First-principles data

Formula & Space group & System & Method & Remark & Result & lab value \\
\hline
Ti2Nb2MoCo3 & P4mm & 2 + 2 superlattice & PET-OMat-S (machine-learned potential) & - & polycrystalline shear modulus in the Voigt-Reuss-Hill approximation 50.50 GPa; polycrystalline Young's modulus (Hill) 137.8 GPa; frequency of the highest optical mode at Γ in the computed cell 300.6 1/cm; ν_H 0.364; longitudinal sound speed in the polycrystalline material 5.478 km/s; v_t (polycrystal) 2.534 km/s & - \\
TaSi2 & I4/mmm & - & r²SCAN & - & density of states within about 0.4 eV of the Fermi energy 0.263 states/eV per atom & - \\
Cr3Si-type Mo3Si & - & - & PBEsol & - & formation enthalpy -0.4 eV per atom & formation enthalpy -125.2 kJ/mol (single crystal, 298 K) \\
AsB2P & P-4m2, tetragonal & SL with (m, n) = (1, 1) & LDA & - & directionally averaged hole effective mass (harmonic mean) 0.254 m_e; median of the optical transition energies 5.785 eV & - \\
CrMoO4 & R3m, rhombohedral & SL with (m, n) = (1, 1) & LAK & - & density of states within about 0.4 eV of the Fermi energy 0.132 states/eV per atom & - \\
Ag4BaPd2Sr & C2/m, monoclinic & SL with (m, n) = (2, 2) & r²SCAN & - & formation enthalpy -0.3 eV per atom & - \\
NbMo2Co3 & P-6m2 & - & r²SCAN & doubtful: it includes the strain energy of another functional's geometry & formation enthalpy 0.3 eV per atom & - \\
Cu3MoNi3Ta & P3m1, trigonal & SL with (m, n) = (2, 2) & MACE-MPA-0 (machine-learned potential) & - & volume 13 Å³ per atom & - \\
La2PdPtGe4 & C2/m & 2 + 2 superlattice & r²SCAN & - & formation enthalpy -1.0 eV per atom & - \\
TaTi & P-6m2 & 1 + 1 superlattice & LDA & - & volume 17 Å³ per atom & - \\
CaF4Sr & P4/nmm, tetragonal & SL with (m, n) = (4, 4) & PET-MAD-S 1.6 (machine-learned potential) & - & volume 15 Å³ per atom & - \\
Ag2HgPd4Zn & P4/mmm, tetragonal & SL with (m, n) = (1, 1) & r²SCAN & - & formation enthalpy -0.2 eV per atom & - \\
Ge2N4OSSi2 & Cm, monoclinic & SL with (m, n) = (1, 1) & PBEsol & - & average electron effective mass 0.42 m_e & - \\
AsPZn & R3m, rhombohedral & - & HSE06 & - & density of states within about 0.4 eV of the Fermi energy 0.268 states/eV per atom & - \\
PbPdSe & Pca21, orthorhombic & - & MACE-MPA-0 (machine-learned potential) & - & bulk modulus 59 GPa & - \\
Ba2MoWO8 & I-4 & 1 + 1 superlattice & PBEsol & - & average electron effective mass 1.80 m_e & - \\